orthorhombic AsGaIn$_2$Sb$_2$ (Imm2) by PET-OMAD-S+D3(BJ) (machine-learned potential) -> polycrystalline shear modulus in the Voigt-Reuss-Hill approximation 21.79 GPa, aggregate Young's modulus Y (VRH) 57.30 GPa, isotropic Poisson ratio (VRH) 0.315, Vickers hardness (empirical model) 3.290 GPa, longitudinal sound speed in the polycrystalline material 3.712 km s⁻¹, polycrystalline transverse sound velocity 1.930 km s⁻¹
orthorhombic RuCoPtSi$_6$ (ruthenium cobalt platinum silicide) (Imm2) by PET-OMat-S (machine-learned potential) -> polycrystalline shear modulus in the Voigt-Reuss-Hill approximation 55.48 GPa, aggregate Young's modulus Y (VRH) 148.0 GPa
Cr6BSnSi (P-6) by PET-OMat-S (machine-learned potential) -> polycrystalline shear modulus in the Voigt-Reuss-Hill approximation 63.69 GPa, aggregate Young's modulus Y (VRH) 168.6 GPa, elastic stiffness constant C$_{11}$ 251.9 GPa, elastic stiffness constant C$_{12}$ 137.0 GPa, elastic stiffness constant C$_{13}$ 110.5 GPa, elastic stiffness constant C$_{33}$ 224.7 GPa
orthorhombic Sr$_2$SnZrO$_6$ (strontium tin zirconium oxide) (Pmm2) by SevenNet-0 (machine-learned potential) -> polycrystalline shear modulus in the Voigt-Reuss-Hill approximation 67.89 GPa, aggregate Young's modulus Y (VRH) 174.7 GPa